First-principles data

Q: What does rev-vdW-DF2//r2SCAN+rVV10 give for the reaction O-H* + WCl5 → O-WCl4* + HCl (first ligand exchange) on hydroxylated α-cristobalite SiO2(101) with 4.9 single silanols per nm² (surface cell area 1.63 nm²) (remark: r2SCAN+rVV10 missed its lab check on barriers; a higher saddle may lie on the way; no saddle was found)?
A: The activation barrier (from the start of the path) is 0.54 eV and the overall barrier (largest rise from any state to a later one, desorption included) is 0.54 eV.

Task: estimate the RPBE//r2SCAN+rVV10 result for the reaction Si3H8(g) + H* → Si2H5* + SiH4(g) (exchange with a surface group; the molecule's Si atom gives one of its own H atoms to the leaving group, and takes the surface's) at a surface Si atom that is rebonded to a step on H-terminated Si(001)-(2×1) with rebonded SB steps (surface cell area 4.73 nm²) (remark: not checked against measurements).
Answer: activation barrier (from the adsorbed state) 1.81 eV, transition-state energy (relative to the separated reactants) 2.08 eV, reverse barrier (from the adsorbed products) 1.88 eV and overall barrier (largest rise from any state to a later one, desorption included) 2.08 eV